DFT results

ordered In0.5Ga0.5Se (space group P63mc), freestanding sheet, 2-layer slab by LDA -> cleavage energy Ecl 0.2 J m-2
MnCrAl2O4Cl4 (space group Fmm2), freestanding sheet, 1 monolayer by r2SCAN+rVV10 -> cleavage energy Ecl 0.2 J m-2
ordered In0.5Ga0.5Te (space group P63mc), freestanding sheet, 1 monolayer by PET-OMat-S+D3(BJ) (machine-learned potential) -> cleavage energy Ecl 0.3 J m-2
rhombohedral BN, freestanding sheet, 4-layer slab by rev-vdW-DF2 -> cleavage energy Ecl 0.4 J m-2
skippenite (Bi2Se2Te), freestanding sheet, 1 monolayer by PBE+D3(BJ) -> cleavage energy Ecl 0.4 J m-2
HfZrS4 (space group C2/m), sheet, 2 layers by r2SCAN+D3(BJ) -> cleavage energy Ecl 0.4 J m-2
1T-SnSe2 (space group P-3m1), freestanding sheet, 3-layer slab by PET-OMat-S+D3(BJ) (machine-learned potential) -> cleavage energy Ecl 0.4 J m-2
BiSb3Se2Te4 (space group Pm), freestanding sheet, 2-layer slab by PET-OMAD-S+D3(BJ) (machine-learned potential) -> cleavage energy Ecl 0.7 J m-2
VSnSe4 (space group C2/m), freestanding sheet, 1 monolayer by PBE+D3(BJ) -> cleavage energy Ecl 0.5 J m-2
YZrCl2 (space group R3m), freestanding sheet, 1 monolayer by PBE+D3(BJ) -> cleavage energy Ecl 0.3 J m-2
MoSSe (space group Imm2), freestanding sheet, 2-layer slab by MACE-MPA-0+D3(BJ) (machine-learned potential) -> cleavage energy Ecl 0.5 J m-2
MoSeTe (space group P-3m1), sheet, 1 layer by vdW-DF-cx -> cleavage energy Ecl 0.4 J m-2
α-SnSe (space group Pnma), freestanding sheet, 2-layer slab by optB88-vdW (remark: doubtful) -> cleavage energy Ecl 0.5 J m-2
ordered AlSe0.5S0.5 (space group R3m), freestanding sheet, 2-layer slab by PBEsol+D3 -> cleavage energy Ecl 0.3 J m-2
CrSBr (space group Pmmn), sheet, 1 layer by LDA -> cleavage energy Ecl 0.2 J m-2
Sb2Te3 (space group R-3m), freestanding sheet, 1 monolayer by PBE+D3(BJ) -> cleavage energy Ecl 0.5 J m-2
ScSbSe2Te (space group R3m), freestanding sheet, 1 monolayer by PBE+D3(BJ) -> cleavage energy Ecl 0.5 J m-2
MoReS4 (space group Cm), freestanding sheet, 2-layer slab by PBE+D3(BJ) -> cleavage energy Ecl 0.6 J m-2
rhombohedral CrCl3 (space group R-3), freestanding sheet, 2-layer slab by rVV10 -> cleavage energy Ecl 0.3 J m-2
In3Se2S (space group Cm), sheet, 2 layers by PET-OMAD-S+D3(BJ) (machine-learned potential) -> cleavage energy Ecl 0.5 J m-2
H4SnN2F2 (space group C2/m), sheet, 1 layer by rev-vdW-DF2 -> cleavage energy Ecl 0.5 J m-2
ZrSnS4 (space group P2/m), freestanding sheet, 4-layer slab by SevenNet-0+D3(BJ) (machine-learned potential) -> cleavage energy Ecl 0.4 J m-2
BiSbSTe2 (space group C2/m), freestanding sheet, 1 monolayer by MACE-MPA-0+D3(BJ) (machine-learned potential) -> cleavage energy Ecl 0.4 J m-2
AgNO2 (space group Imm2), freestanding sheet, 1 monolayer by r2SCAN+D3(BJ) -> cleavage energy Ecl 0.6 J m-2